First-principles data

Compound & Symmetry & System & Theory & Remark & Result \\
\hline
La3 O1 Pb1 & Pm-3m, #221 & (1 1 0) slab & r²SCAN+rVV10 & - & γ_surf 1.17 J/m2 \\
CoSn-type PtTl & - & - & r²SCAN+rVV10 & - & atomic volume 21.5 Å3/atom \\
Cs4 Ir1 O4 & C2/m, #12 & - & r²SCAN+rVV10 & the magnetic order is undecided & maximum local moment m_max 1.17 Bohr magnetons; magnetization 0.00 T; ferromagnetic stabilization energy relative to the lowest competing magnetic order -5 meV per magnetic atom \\
As2 Li3 Pt3 & Cmcm, #63 & - & r²SCAN & - & magnetic moment per atom 0.00 μ_B/atom \\